Computed values

The As-N pair (As_Si–N_O) in alpha-quartz silica (-1 charge state, S = 1/2, symmetry close to C1) was studied in hybrid DFT (HSE06) (remark: this charge is never the stable one), where its net spin on all the As atoms equals 0.38 electrons, its net spin on all the N atoms equals 0.10 electrons, its net spin on all the O atoms equals 0.51 electrons and its net spin on all the Si atoms equals 0.02 electrons. The vacancy-H pair (V_As–Hᵢ) in gallium arsenide (+1 charge state, S = 1/2, symmetry close to Cs) was studied in r2SCAN on HSE06 geometries (remark: this charge is never the stable one), where its net spin on all the As atoms equals 0.29 electrons, its net spin on all the Ga atoms equals 0.62 electrons and its net spin on all the H atoms equals 0.09 electrons.